DFT results

compound, system, functional, remark, result
amorphous Al2O3 with 7.2 OH per 100 Å² of surface, "isopropanol adsorbed, surface cell area 1.11 nm²", r2SCAN+rVV10, one patch of a glass that a learned potential made; the slab has a lower form, "adsorption-induced change in cell dipole moment, positive with the positive end outward 0.46 e Å; zero-point vibrational energy correction to E_ads 0.07 eV; molar entropy of adsorption (harmonic) at 250 °C and 1 bar -172 J/(mol K)"
bare W(110), "triisobutylaluminium adsorbed, 1.48 nm² cell", r2SCAN+rVV10, -, "adsorption-induced change in cell dipole moment, positive with the positive end outward 0.89 e Å; change in work function upon adsorption -1.07 eV; zero-point vibrational energy correction to E_ads -0.11 eV; molar entropy of adsorption (harmonic) at 250 °C and 1 bar -253 J/(mol K)"
"amorphous Si2N2O with 1.7 NH2, 3.4 OH and 3.4 NH per nm²", "GeCl4 adsorbed, 1.18 nm² cell", r2SCAN+rVV10, includes a surface proton's move; one patch of a glass that a learned potential made; the slab has a lower form, "adsorption-induced change in cell dipole moment, positive with the positive end outward -0.71 e Å; zero-point vibrational energy correction to E_ads 0.09 eV; molar entropy of adsorption (harmonic) at 250 °C and 1 bar -184 J/(mol K)"
amorphous Si3N4 with surface densities of 4.3 NH2 and 4.3 NH per nm², "imidazole adsorbed, surface cell area 1.16 nm²", r2SCAN+rVV10, one patch of a glass that a learned potential made; the slab has a lower form, "adsorption-induced change in cell dipole moment, positive with the positive end outward -0.31 e Å; zero-point vibrational energy correction to E_ads 0.06 eV; molar entropy of adsorption (harmonic) at 250 °C and 1 bar -171 J/(mol K)"
"methylated amorphous SiO2 (a model of SiOCH), with 2.8 Si-CH3 and 1.4 OH per nm²", "bis(ethylbenzene)molybdenum adsorbed, 1.45 nm² cell", r2SCAN+rVV10, one patch of a glass that a learned potential made; the slab may have a lower form, "adsorption-induced change in cell dipole moment, positive with the positive end outward 0.25 e Å; zero-point vibrational energy correction to E_ads 0.05 eV; molar entropy of adsorption (harmonic) at 250 °C and 1 bar -199 J/(mol K)"
pristine TiN(100), "H2O adsorbed on a full inhibitor layer of ethanol (bound by EtOH → C2H5O* + ½ H2; 6.7 per nm²), surface cell area 1.78 nm²", r2SCAN+rVV10, the reference surface relaxed to a lower form, "adsorption-induced change in cell dipole moment, positive with the positive end outward 0.00 e Å; change in work function upon adsorption -0.01 eV; zero-point vibrational energy correction to E_ads 0.12 eV; molar entropy of adsorption (harmonic) at 250 °C and 1 bar -165 J/(mol K)"
amorphous Ta2O5 with 4.7 OH per 100 Å² of surface, "tetrakis(dimethylamido)hafnium adsorbed, surface cell area 1.27 nm²", r2SCAN+rVV10, one patch of a glass that a learned potential made; the slab has a lower form, "adsorption-induced change in cell dipole moment, positive with the positive end outward 0.38 e Å; zero-point vibrational energy correction to E_ads 0.18 eV; molar entropy of adsorption (harmonic) at 250 °C and 1 bar -287 J/(mol K)"
Ru(0001) (clean surface), "NH3 adsorbed, surface cell area 1.01 nm²", r2SCAN+rVV10, -, "adsorption-induced change in cell dipole moment, positive with the positive end outward 0.48 e Å; change in work function upon adsorption -0.86 eV; zero-point vibrational energy correction to E_ads 0.11 eV; molar entropy of adsorption (harmonic) at 250 °C and 1 bar -133 J/(mol K)"
amorphous WO3 with 4.1 OH per nm² (a model of tungsten's native oxide), "dimethylbis(methylcyclopentadienyl)hafnium adsorbed, 1.46 nm² cell", r2SCAN+rVV10, one patch of a glass that a learned potential made, "adsorption-induced change in cell dipole moment, positive with the positive end outward 0.25 e Å; zero-point vibrational energy correction to E_ads 0.02 eV; molar entropy of adsorption (harmonic) at 250 °C and 1 bar -189 J/(mol K)"
Cu(100) (clean surface), "butanethiol adsorbed, surface cell area 1.01 nm²", r2SCAN+rVV10, -, "adsorption-induced change in cell dipole moment, positive with the positive end outward 0.56 e Å; change in work function upon adsorption -1.02 eV; zero-point vibrational energy correction to E_ads -0.01 eV; molar entropy of adsorption (harmonic) at 250 °C and 1 bar -175 J/(mol K)"
Pt(111) (clean surface), "tetrakis(dimethylamido)hafnium adsorbed, surface cell area 1.07 nm²", r2SCAN+rVV10, its electronic state is in doubt, "adsorption-induced change in cell dipole moment, positive with the positive end outward 1.05 e Å; change in work function upon adsorption -1.79 eV; zero-point vibrational energy correction to E_ads 0.12 eV; molar entropy of adsorption (harmonic) at 250 °C and 1 bar -304 J/(mol K)"
Co(0001) at full monolayer H* coverage on fcc sites, "(dimethylamino)trimethylsilane adsorbed, surface cell area 0.84 nm²", r2SCAN+rVV10, -, "adsorption-induced change in cell dipole moment, positive with the positive end outward 0.19 e Å; change in work function upon adsorption -0.42 eV; zero-point vibrational energy correction to E_ads 0.00 eV; molar entropy of adsorption (harmonic) at 250 °C and 1 bar -165 J/(mol K)"
H/Si(100)-(2×1) at one H per dimer atom, "MoOCl4 adsorbed, surface cell area 1.18 nm²", r2SCAN+rVV10, an electron probably moves on adsorption, "adsorption-induced change in cell dipole moment, positive with the positive end outward -0.70 e Å; zero-point vibrational energy correction to E_ads 0.01 eV"
Cu2O(100) with 5.6 bridging OH per nm² (a model of copper's native oxide), "Hf(NO3)4 adsorbed, 1.43 nm² cell", r2SCAN+rVV10, -, "adsorption-induced change in cell dipole moment, positive with the positive end outward -0.60 e Å; zero-point vibrational energy correction to E_ads 0.06 eV; molar entropy of adsorption (harmonic) at 250 °C and 1 bar -226 J/(mol K)"
amorphous HfO2 with 6.7 OH per 100 Å² of surface, "butylamine adsorbed, surface cell area 1.19 nm²", r2SCAN+rVV10, one patch of a glass that a learned potential made, "adsorption-induced change in cell dipole moment, positive with the positive end outward 0.24 e Å; zero-point vibrational energy correction to E_ads 0.08 eV; molar entropy of adsorption (harmonic) at 250 °C and 1 bar -192 J/(mol K)"
amorphous TiO2 with 4.1 OH per nm², "methoxo(methyl)bis(methylcyclopentadienyl)hafnium adsorbed, 1.46 nm² cell", r2SCAN+rVV10, one patch of a glass that a learned potential made, "adsorption-induced change in cell dipole moment, positive with the positive end outward 0.44 e Å; zero-point vibrational energy correction to E_ads 0.14 eV; molar entropy of adsorption (harmonic) at 250 °C and 1 bar -268 J/(mol K)"
"bare Si0.5Ge0.5(100), with buckled dimers (p(2×2))", "SiH2Cl2 adsorbed, 1.22 nm² cell", r2SCAN+rVV10, "a lower, reacted state exists; one random arrangement of the alloy", "adsorption-induced change in cell dipole moment, positive with the positive end outward 0.13 e Å; zero-point vibrational energy correction to E_ads 0.01 eV; molar entropy of adsorption (harmonic) at 250 °C and 1 bar -145 J/(mol K)"
Ta(110) (clean surface), "MoCl5 adsorbed, surface cell area 1.23 nm²", r2SCAN+rVV10, "a lower, reacted state exists", "adsorption-induced change in cell dipole moment, positive with the positive end outward -0.19 e Å; change in work function upon adsorption 0.27 eV; zero-point vibrational energy correction to E_ads 0.02 eV; molar entropy of adsorption (harmonic) at 250 °C and 1 bar -211 J/(mol K)"
clean (001) surface of C54-TiSi2, "tetrakis(dimethylamido)molybdenum adsorbed, surface cell area 1.57 nm²", r2SCAN+rVV10, the slab has a lower form, "adsorption-induced change in cell dipole moment, positive with the positive end outward 0.84 e Å; change in work function upon adsorption -1.00 eV; zero-point vibrational energy correction to E_ads 0.11 eV; molar entropy of adsorption (harmonic) at 250 °C and 1 bar -310 J/(mol K)"
"hydroxylated m-ZrO2(-111), bridging OH coverage 4.5 nm⁻²", "RuO4 adsorbed, surface cell area 1.33 nm²", r2SCAN+rVV10, includes a rearrangement of the surface, "adsorption-induced change in cell dipole moment, positive with the positive end outward -0.33 e Å; zero-point vibrational energy correction to E_ads 0.02 eV; molar entropy of adsorption (harmonic) at 250 °C and 1 bar -179 J/(mol K)"